First-principles data

Crystal	Space group	Theory	Elastic stiffness c13 [GPa]	Elastic stiffness c33 [GPa]	Elastic stiffness c44 [GPa]	ν$_H$	Polycrystalline P-wave velocity [km s⁻¹]	Transverse sound velocity v$_t$ of the polycrystalline aggregate [km s⁻¹]
AgCd2GaSe4	I-42m	DFT (r2SCAN)	48.16	65.15	23.36	0.361	3.728	1.736